Simulation summary

ThAu4Pb [F-43m], (100) surface
functional: DFT-r2SCAN
surface energy: 0.76 J m⁻²